r2SCAN-L run on CaRuIrSi2 (I-4m2), neutral Ca vacancy, 25-atom cell finished: density of states within about 0.4 eV of the Fermi energy = 0.402 states/eV per atom
PET-OMAD-S (machine-learned potential) run on As1 Ga3 In1 P3 (R3m), neutral vacancy on the gallium sublattice (site 1 of 3), 32-atom cell, μi = μi(pure element) finished: formation energy E_f = 1.75 eV
LDA run on As1 S2 Y3 (11-20) (P-3m1), 7.9 Å thick finished: WF = 3.38 eV
HSE06 run on LuHOSe (P21/m) finished: a-axis length = 5.615 Å, lattice parameter b = 3.935 Å, unit cell dimension c = 6.375 Å, crystallographic density Dx = 7.005 g/cm^3, average nearest-neighbor distance = 1.751 Å, average distance d_avg from Lu to the 3 nearest atoms = 2.315 Å
r2SCAN run on Br4 Cl2 Se1 Tl2 (101) (I4/m), 17.4 Å thick finished: electron affinity χ = 4.71 eV
HSE03 run on ZrTa2WC4 (R3m), (11-20) surface, 4.7 Å film finished: density of states within about 0.2 eV of the Fermi energy = 0.373 states/eV per atom
PBEsol run on NiAs-type AlP (P63/mmc), Mn substituting for Al, 1 in 18 finished: density of states within about 0.4 eV of the Fermi energy = 0.207 states/eV per atom, spin polarization near the Fermi level = -18.49 %, net spin magnetization integrated over the cell = 2.691 μB, highest spin magnetic moment among all atomic sites = 2.579 μB
BEEF-vdW run on Sc4PtIn3 (P4/mmm) finished: density of states within about 0.2 eV of the Fermi energy = 0.816 states/eV per atom
PET-OMAD-S (machine-learned potential) run on As3 Be2 Ge2 P1 (C2), tin incorporated on the germanium sublattice, 1/8 substitution finished: substitution energy = 0.16 eV
r2SCAN run on Al2 Ir1 La1 (001) (Cmcm), 7.3 Å thick finished: WF = 3.79 eV
AK13 run on O6 Ta2 V1 (C2/m) (remark: doubtful) finished: CBM effective mass = 1.44 m0
r2SCAN run on Ga1 Pd1 U1 (P31m), neutral vacancy on the palladium sublattice (next to 6 Ga and 3 U), 27-site supercell finished: density of states within about 0.4 eV of the Fermi energy = 1.069 states/eV per atom, spin polarization near the Fermi level = 50.02 %, net spin magnetization integrated over the cell = 23.63 μB, highest spin magnetic moment among all atomic sites = 2.358 μB
LDA run on Br6 Ge1 Pb2 (P-31m) finished: CBM effective mass = 0.33 m0
HSE06 run on cubic rubidium magnesium trichloride, antimony incorporated on the magnesium sublattice, 1/7 substitution (remark: doubtful: it includes the strain energy of another functional's geometry) finished: substitution energy = 6.07 eV
BLYP run on Mg3 Ni4 Sc1 (110) (P4/mmm), 6.5 Å thick finished: density of states within about 0.2 eV of the Fermi energy = 0.596 states/eV per atom
r2SCAN run on Nb1 O5 Ta1 (C2), neutral tantalum on the niobium site, 28-atom cell, μi = μi(pure element) finished: formation energy E_f = -0.59 eV